First-principles data

compound  space group  functional  average interband contribution to Im(ε) in the 800–2500 nm range
URu3B2  No. 191  r²SCAN  40